Computed values

We ran DFT-r2SCAN on an iron atom occupying a sulfur lattice site in SO3 in P2_1/c (1 out of 8) and found that its cell spin magnetic moment is 2 Bohr magnetons and its largest on-site spin moment is 1.160 Bohr magnetons.
We ran DFT-HSE06 on a neutral hydrogen interstitial defect in L12 Pd3Cr in Pm-3m (32 atoms per supercell) and found that its cell spin magnetic moment is 0.000 Bohr magnetons and its largest on-site spin moment is 3.735 Bohr magnetons.
We ran BLYP on a neutral C interstitial in Fe4NiGa2 in R-3m (28-atom cell) (remark: doubtful) and found that its cell spin magnetic moment is 34.66 Bohr magnetons.
We ran DFT-PBEsol on the neutral chlorine vacancy in Rb2GeCl4Br2 in I4/mmm (36 atoms per supercell) (remark: doubtful: the moment doesn't fit the electron count, so bands are partly filled on this k-mesh) and found that its cell spin magnetic moment is 0.750 Bohr magnetons and its largest on-site spin moment is 0.166 Bohr magnetons.
When Zn substituting for Mo in MoO3-II in P21/m (25% Zn) is calculated with TASK, the cell spin magnetic moment is 4 Bohr magnetons and the largest on-site spin moment is 1.539 Bohr magnetons.
We ran TASK on the neutral lithium vacancy (site 1 of 3) in NbLi5O5 in C2/c (44 atoms per supercell) and found that its cell spin magnetic moment is 1 Bohr magnetons and its largest on-site spin moment is 0.226 Bohr magnetons.
When a neutral copper interstitial defect in MoMgO4 in Cmcm (36 atoms per supercell) is calculated with DFT-r2SCAN, the cell spin magnetic moment is 1 Bohr magnetons and the largest on-site spin moment is 0.444 Bohr magnetons.
We ran DFT-r2SCAN on a bismuth atom occupying a selenium lattice site in AgYBaSSe2 in Cmcm (1 out of 12) and found that its cell spin magnetic moment is 1 Bohr magnetons and its largest on-site spin moment is 0.273 Bohr magnetons.
When a cobalt atom occupying a niobium lattice site in NbKO3 in P4mm (doped with 16.7% cobalt) is calculated with AM05, the cell spin magnetic moment is 1.96 Bohr magnetons and the largest on-site spin moment is 1.048 Bohr magnetons.
We ran vdW-DF on the neutral cadmium vacancy in Cd4OF6 in P4_2/nmc (44 atoms per supercell) and found that its cell spin magnetic moment is 2 Bohr magnetons and its largest on-site spin moment is 0.924 Bohr magnetons.
We ran r2SCAN+rVV10 on Fe substituting for Zn (site 1 of 3) in Hg2Zn3Se3Te2 in Cm (1 in 9) and found that its cell spin magnetic moment is 4 Bohr magnetons and its largest on-site spin moment is 3.374 Bohr magnetons.
We ran B3PW91 on the neutral silicon vacancy in Ge2Si in P31m (36 atoms per supercell) (remark: doubtful) and found that its cell spin magnetic moment is 2 Bohr magnetons.
We ran PBEsol+U on a titanium atom occupying a cadmium lattice site in CdSiP2 in I-42d (1 out of 10) and found that its cell spin magnetic moment is 2 Bohr magnetons and its largest on-site spin moment is 1.303 Bohr magnetons.
We ran DFT (LDA) on an oxygen atom occupying a fluorine lattice site (site 4 of 6) in Bi2BaF12 in P-1 (1 out of 24) and found that its cell spin magnetic moment is 1 Bohr magnetons and its largest on-site spin moment is 0.930 Bohr magnetons.
We ran mBJ on a lead atom occupying a vanadium lattice site in fergusonite-type VYO4 (1 out of 4) and found that its cell spin magnetic moment is 1 Bohr magnetons and its largest on-site spin moment is 0.360 Bohr magnetons.
We ran DFT-r2SCAN on Ga substituting for Zn (site 2 of 3) in Mg3Zn3S4Se2 in P3m1 (1 in 12) (remark: doubtful: the moment doesn't fit the electron count, so bands are partly filled on this k-mesh) and found that its cell spin magnetic moment is 0.581 Bohr magnetons and its largest on-site spin moment is 0.159 Bohr magnetons.